Calculated properties

formula  space group  system  functional  isotropic hyperfine parameter a for ¹⁷O [MHz]  uniaxial hyperfine constant b of the oxygen-17 nucleus (A∥ = a + 2b) [MHz]  eQV_zz/h at the ¹⁷O nucleus [MHz]  η_EFG  net spin within the atom's Voronoi cell [electrons]  p-projected spin magnetization within the atom's PAW sphere [electrons]
monoclinic HfO2  P21/c  In on Hf's site next to Ta on Hf's site, charge -1, spin 1/2, about C1 symmetry, nucleus: O with 3 Hf at 2.12 to 2.27 Å and 1 Ta at 2.18 Å, 2.18 Å from the atom with the most spin  HSE  0.95  -3.34  1.18  0.77  0.035  0.006